According to PBE, orthorhombic Ni2 Si2 Ti1 Zr1 (space group Pmn2_1) has a net spin moment of 0.00 μB per atom.

At the r2SCAN+U level, orthorhombic Cr1 Mn1 O3 (space group Pna2_1) shows a mean atomic volume of 9.7 Å³ per atom.

At the HSE06 level, orthorhombic Li2ZnSiO4 (lithium zinc silicate) (space group Pmn2_1) shows a ΔH_f of -2.40 eV/atom.

At the an optimally tuned hybrid (PBE-based, with a spin-orbit correction) level, K2ZnTe2 (space group I4/mmm) shows a calculated E_g^dir − E_g (optimally tuned hybrid) of 0.49 eV.